formula & space group & system & theory & remark & result \\
\hline
LiLuO$_2$ & I4$_1$/amd, tetragonal & +1.5% biaxial strain in the (110) plane, other dimensions held & PBEsol & - & harmonic average of the effective mass of holes over crystal directions 1.001 m_e; ΔE vs. the undeformed cell 3.742 meV/atom; average in-plane stress (σ$_{xx}$ + σ$_{yy}$)/2 (tensile > 0) 3.803 GPa \\
ZrNbMo2S8 & P-6m2 & - & GFN1-xTB (tight binding) & doubtful: it relaxed to a cell whose proportions differ from the given one's by over 8%; without LO-TO splitting & highest optical phonon frequency at Γ 382 cm^-1 \\
MoRuSi & P-6m2 & - & PBEsol & - & elastic Debye temperature θ$_D$ 466.0 K \\
C$_4$H$_4$N$_6$S$_2$ & C2/c, monoclinic & at 2 GPa & HSE06+D3(BJ) & - & theoretical energy band gap 4.81 eV \\
TaNb6WC4 & P3m1 & +1% biaxial strain in the (0001) plane & PBEsol+DMFT & - & maximum long-time d-shell magnetic moment in the paramagnetic phase 0.082 μB; largest instantaneous d-shell magnetic moment 1.687 μB; quasiparticle mass enhancement 1.066 \\
SrAg$_3$Ga$_2$ & P6/mmm, hexagonal & - & r2SCAN & - & cell parameter a 5.791 angstrom; c 4.308 angstrom; ρ$_{calc}$ 7.308 g/cm^3; ⟨d$_{NN}$⟩ 2.829 angstrom \\
V$_2$SiP$_2$S$_2$ & P-6m2, hexagonal & - & r2SCAN & - & heat of formation -0.38 eV per atom \\
CV$_2$ & P-3m1, trigonal & +2% biaxial strain in the (11-20) plane, other dimensions held & LDA & - & average DOS within approximately ±0.2 eV of the Fermi level 0.571 states/eV per atom; average electron speed at the Fermi level 1.994 10⁵ m/s; ΔE vs. the undeformed cell 14.62 meV/atom; average in-plane stress (σ$_{xx}$ + σ$_{yy}$)/2 (tensile > 0) 10.83 GPa \\
SrSn$_2$Sb$_2$ & R-3m, rhombohedral & - & mBEEF & - & volume per atom 32.4 Å³ per atom \\
AgCu$_2$In$_5$ & Cm, monoclinic & - & r2SCAN & - & shortest Ag–neighbor distance in the first coordination shell 2.788 angstrom; longest Ag–neighbour distance in the first coordination sphere 3.163 angstrom \\
MoCo$_4$Pt & F-43m, cubic & +3% biaxial strain in the (001) plane & MACE-MPA-0 (machine-learned potential) & - & ΔE vs. the undeformed cell 21.60 meV/atom; average in-plane stress (σ$_{xx}$ + σ$_{yy}$)/2 (tensile > 0) 9.053 GPa \\
ordered ZnS$_{0.25}$Te$_{0.75}$ & P-43m, cubic & - & PBEsol+D3(BJ) & - & harmonic average of the effective mass of holes over crystal directions 0.217 m_e \\
Mg$_5$Co$_6$Al & Immm, orthorhombic & - & MACE-MPA-0 (machine-learned potential) & - & Hill shear modulus 37.18 GPa; modulus of elasticity (Hill average) 97.68 GPa; Poisson's ratio ν$_H$ in the Hill approximation 0.314; longitudinal sound velocity v$_l$ (polycrystalline) 5.210 km/s; shear sound speed (polycrystalline) 2.715 km/s; elastic Debye temperature θ$_D$ 377.3 K \\
Sb$_6$CrP$_2$O$_{16}$ & C2, monoclinic & - & r2SCAN & - & highest spin moment of any atom 2.760 μB \\
Cd$_5$ZnSSe$_5$ & P3m1, trigonal & - & Stillinger-Weber (force field) & - & c$_{44}$ 30.25 GPa; Poisson's ratio ν$_H$ in the Hill approximation 0.264; longitudinal sound velocity v$_l$ (polycrystalline) 4.294 km/s; shear sound speed (polycrystalline) 2.432 km/s; elastic Debye temperature θ$_D$ 271.1 K \\
6R-TaS$_2$ & - & - & LDA & - & average DOS within approximately ±0.2 eV of the Fermi level 0.573 states/eV per atom \\